Calculated properties

* otherwise hydrogen-covered silicon (001)-(2×1) surface, reaction GeH3CH3(g) → GeH2CH3* + H* (dissociative adsorption) at neighbouring atoms of two dimers in one row (bare Si and bare Si), 2.36 nm² cell: rev-vdW-DF2//r2SCAN+rVV10 (remark: r2SCAN+rVV10 missed its lab check on barriers) transition-state energy relative to the adsorbed state 0.07 eV, transition state energy with respect to the isolated reactants -0.48 eV, activation energy for the back reaction 2.12 eV
* amorphous-phase Al2O3, θ(F) = 7.2 nm⁻², ligand transfer F* + SiBr4 → Br* + SiFBr3, which hands Br to a top Al atom (originally bonded to 2 O and 2 F), 1.11 nm² cell: r2SCAN+rVV10 (remark: this method missed its lab check on barriers; one patch of a glass that a learned potential made; the surface is metastable, as it has a lower form) ΔE‡ relative to the adsorbed state 0.73 eV, TS energy relative to separated reactants 0.06 eV, reverse barrier from the adsorbed products 0.75 eV, Ea,overall (largest rise from any state to a later one, incl. desorption) 0.73 eV
* a-SiO2 carrying 1.4 free OH nm⁻², ligand transfer O* + SOF2 → O-SOF* + F*, which hands F to a top Si atom (originally bonded to 4 O), 1.45 nm² cell: ωB97M-V//r2SCAN+rVV10 with a CCSD(T) cluster correction (remark: not checked against measurements; one patch of a glass that a learned potential made; the site is in a strained three-membered ring; the surface is metastable, as it has a lower form) ΔE‡ relative to the adsorbed state 1.56 eV, TS energy relative to separated reactants 1.08 eV, energy barrier for the back reaction 3.03 eV, overall energy barrier (largest energy rise from any state to any later state) 1.56 eV
* otherwise clean Ge(001)-2×1, reaction I* + H* → HI(g) (recombinative desorption) at the two atoms of one dimer (Ge-I and Ge-H), 2.56 nm² cell: r2SCAN+rVV10 (remark: this method missed its lab check on barriers; a lower path may exist; no saddle was found) forward activation energy 2.24 eV
* otherwise clean mixed-dimer InP(001)-(2×4) surface, reaction C(CH3)3* → H* + CH2C(CH3)2(g) (β-hydride elimination; the group's β H atom goes to a surface P atom that is bonded to its site) at the two atoms of one dimer (In-C(CH3)3 and bare P), 2.77 nm² cell: rev-vdW-DF2//r2SCAN+rVV10 (remark: not checked against measurements) forward activation energy 1.17 eV, reverse barrier from the adsorbed products 1.21 eV
* otherwise H-terminated Si(110), reaction F* + H* → HF(g) (recombinative desorption) at two top atoms that face each other across a trough (Si-F and Ge-H), 1.25 nm² cell: HSE06-D3(BJ)//r2SCAN+rVV10 with a CCSD(T) cluster correction (remark: r2SCAN+rVV10 missed its lab check on barriers; the saddle may be that of another motion) forward activation energy 3.00 eV, reverse barrier from the adsorbed products 0.00 eV
* m-HfO2(-111) carrying 2.3 terminal OH/nm², 2.3 bridging OH/nm² and 2.3 H2O/nm², reaction O-H* + SiH(NMe2)3 → O-SiH(NMe2)2* + HNMe2 (first ligand exchange), 1.31 nm² cell: r2SCAN+rVV10 (remark: this method missed its lab check on barriers) transition-state energy relative to the adsorbed state 0.57 eV, transition state energy with respect to the isolated reactants -0.34 eV, reverse barrier from the adsorbed products 1.25 eV, Ea,overall incl. desorption (largest energy increase from any state to a later one) 0.58 eV
* a-La2Si2O7, reaction Si-O + HBr → Si-Br + H-O of one molecule with one Si-O bond, at the bond with the lowest transition state found: r2SCAN on r2SCAN+rVV10 geometries (remark: barely checked against measurements; a learned potential made the glass; probably about 0.2 eV too low, to judge by coupled cluster on molecules; the search is unsure in glasses with a metal; the molecule may have easier ways to react; counts from a state in which the molecule or bond has already parted; the molecule is no longer intact at the start) energy barrier relative to the most stable pre-reaction complex at the bond 0.45 eV
* hydroxylated monoclinic ZrO2(-111), with 4.5 bridging OH per nm², reaction O-Zr(C5H5)(NMe2)2* → O-ZrH(C5H5)(NMe2)* + MeN=CH2 (β-hydride elimination; following O-H* + ZrCp(NMe2)3 → O-Zr(C5H5)(NMe2)2* + HNMe2; the grafted Zr is bonded to two O of the surface), 1.33 nm² cell: rev-vdW-DF2//r2SCAN+rVV10 (remark: not checked against measurements; a lower path may exist; the saddle may be that of another motion) forward activation energy 2.12 eV, reverse barrier from the adsorbed products 1.26 eV
* β-phase Si3N4 (0001) surface functionalized with OH at 6.0 groups/nm² and NH at 6.0 groups/nm², etch step (*N)Si(OH)3 + H2O(g) → *NH + Si(OH)4(g) (H2O breaking the last Si-N back bond; once the site has reacted with 2 H2O), 1.50 nm² cell: r2SCAN+rVV10 (remark: this method missed its lab check on barriers; the reference surface relaxed to a lower form; the surface is metastable, as it has a lower form) intrinsic activation barrier (referenced to the adsorbed reactants) 1.85 eV, barrier height relative to the separated reactants 1.17 eV, reverse barrier from the adsorbed products 2.38 eV
* otherwise clean InN(10-10) surface, reaction H2(g) + Cl* → H* + HCl(g) (exchange with a surface group; the molecule's H atom bonds to the surface group's Cl atom, and the rest of the molecule stays on the surface) at a surface In atom, a neighbouring N bears H, 1.61 nm² cell: r2SCAN+rVV10 (remark: not checked against measurements; the saddle may be that of another motion) transition-state energy relative to the adsorbed state 1.20 eV, transition state energy with respect to the isolated reactants 1.03 eV, reverse barrier from the adsorbed products 0.01 eV, Ea,overall incl. desorption (largest energy increase from any state to a later one) 1.47 eV
* pristine bixbyite Y2O3(111) surface, ligand transfer O* + Hacnac → O-H* + acnac* (acnac = 4-iminopent-2-en-2-olate), which hands acnac to a top Y atom (originally bonded to 5 O), 1.94 nm² cell: RPBE//r2SCAN+rVV10 (remark: not checked against measurements; the ligand ends on another atom) ΔE‡ relative to the adsorbed state -0.34 eV, TS energy relative to separated reactants -0.67 eV, energy barrier for the back reaction 0.56 eV, overall energy barrier (largest energy rise from any state to any later state) 0.00 eV